First-principles data

Ga6AlSb7 (I-4m2) was studied in LDA (remark: doubtful: it includes the strain energy of another functional's geometry), where its ΔH_f equals -0.15 eV atom⁻¹.
Within GW (G0W0 from HSE06), Ba2GaVO6 (Fm-3m) (on the lattice of Ba2GaTaO6) is found to have a computed band gap E_g of 2.78 eV.
Within r²SCAN+D3(BJ), GaAl4P4N (P1, No. 1) is found to have an orientationally averaged effective hole mass (harmonic average) of 0.461 m_e.
Within r²SCAN+D4, Na4TlI5 (Immm, No. 71) is found to have an orientationally averaged effective hole mass (harmonic average) of 0.653 m_e.
Within PBEsol, ordered Cd0.25Zn0.75Te (P-4m2, No. 115) (+1.6% (001) biaxial strain, out-of-plane dimension fixed) (remark: doubtful) is found to have an average ε_∞ of 9.245 and a static refractive index n(0) averaged over directions of 3.041.
ordered Sn0.125Ge0.125Si0.75 (R3m, No. 160) was studied in r2SCAN, where its cell length a equals 7.935 Å, its length of lattice vector c equals 9.698 Å, its calculated density equals 3.390 g/cm^3 and its average nearest-neighbor distance equals 2.407 Å.
CaScZn4 (F-43m, No. 216) (in the unit cell of CaYZn4) was studied in AM05, where its computed band gap E_g equals 0.00 eV.
Mo2Si (I4/mcm, No. 140) was studied in HSE06, where its lowest zone-center optical phonon frequency (negative if imaginary) equals 130.9 1/cm.
Within r2SCAN, CuAuAl2S4 (I-4, No. 82) (remark: doubtful: the cell and its end members may not have kept one structure) is found to have a formation energy referenced to the I-42d phases of CuAlS2 and AuAlS2 of 4.222 meV atom⁻¹.
Within r²SCAN+D3(BJ)-ATM, MgNb2Ir3 (P4/mmm, No. 123) is found to have a mean atomic volume of 15.5 Å^3/atom.
Within MACE-MPA-0 (machine-learned potential), Ca5VO6 (C2/m, No. 12) (uniaxial [010] strain of -1%) (remark: not the ground state) is found to have an elastic strain energy of 0.762 meV atom⁻¹ and a σ (uniaxial, tension positive) of -1.808 GPa.
InAl2PAs2 (I-4m2, No. 119) (uniaxial [110] strain of -3%) was studied in M05, where its computed band gap E_g equals 2.77 eV.